PET-OMAD-S (machine-learned potential) gives Ta2Nb2CN (space group Pm) a minimum optical phonon frequency ω_min at the Γ point (imaginary modes negative) of 116.8 cm^-1.